Calculated properties

[HSE06] BaSr3Mg2SbAs3 in Cm: calculated band gap = 1.37 eV
[HSE06] trigonal AlGa2BP4 in P3m1, (10-10) biaxial strain, ε = +3%: calculated band gap = 1.23 eV
[DD-r²SCANH] orthorhombic ZnMg3Se4 in Amm2, (010) biaxial strain, ε = +1%: calculated band gap = 3.92 eV
[PBEsol] aluminium arsenide (AlAs): calculated band gap = 1.34 eV; vs measured: band gap = 2.16 eV (cubic, indirect)
[HSE06] HfZrCrMo3 in R3m: calculated band gap = 0.00 eV
[HSE06] tetragonal LuSF in P4/nmm: calculated band gap = 2.34 eV
[HSE06] ScNbC2 in R-3m: calculated band gap = 0.00 eV
[r²SCAN+rVV10] tetragonal Pb3BaO4 in I4mm (remark: doubtful: it relaxed to a cell whose proportions differ from the given one's by over 8%): calculated band gap = 2.18 eV
[r2SCAN] cubic IrRuTiMg in F-43m, (111) biaxial strain, ε = -2%: calculated band gap = 0.00 eV
[HSE06] triclinic PbCd2SiPAs3 in P1: calculated band gap = 0.58 eV
[HISS] tetragonal Ag2AuTi in I4/mmm (remark: doubtful: it relaxed to a cell whose proportions differ from the given one's by over 8%): calculated band gap = 0.00 eV
[HSE06] InBi3Ta4O16 in P1: calculated band gap = 4.17 eV
[r²SCAN50] GaAl3P2As2 in Pmm2, at 3 GPa: calculated band gap = 4.10 eV
[HSE06] GaAl2As3 in I-4m2, +2.4% biaxial strain in the (110) plane: calculated band gap = 1.86 eV
[HSE06] L12 MgAg3 in Pm-3m: calculated band gap = 0.00 eV
[HSE06] Li2CdI4 in P-42m, -1.2% biaxial strain in the (001) plane: calculated band gap = 3.64 eV
[GW (G₀W₀@HSE06)] monoclinic CdPbBr2I2 in C2/m, [010], [001] shear strain component = +3.38%: calculated band gap = 4.22 eV
[HSE06] monoclinic SnSr2O2SeS in Cm, (100) plane strained biaxially by +1%, remaining dimensions unchanged: calculated band gap = 2.98 eV
[PBEsol] monoclinic In2GeI4 in C2/m: calculated band gap = 0.80 eV
[DSH] tetragonal InLuOSe2 in P4/nmm: calculated band gap = 1.60 eV
[GW (G₀W₀@HSE06)] trigonal In2ScN3 in P-3m1, (0001) plane strained biaxially by -1.5%, remaining dimensions unchanged: calculated band gap = 2.45 eV
[HSE06] tetragonal Zn2OsY3 in P4/mmm: calculated band gap = 0.00 eV
[AM05] hexagonal ZrScN in P-6m2, (11-20) biaxial strain, ε = +1.5%: calculated band gap = 0.00 eV
[PBEsol] Ti2W2GeSi in P4mm: calculated band gap = 0.00 eV